Simulation summary

Crystal & Space group & Method & Result \\
\hline
tetragonal double perovskite Ba2YTaO6 & - & hybrid DFT (HSE06) & electronic part of the relative permittivity (ε_el) 4.05; optical index n 2.01; n_max − n_min 0.009; sub-bandgap reflectance 0.113; electronic polarizability 18.2 Å³ per formula unit \\
Zn3Al2Se6 & R3 & DFT (r2SCAN) & average LO phonon energy 32 meV \\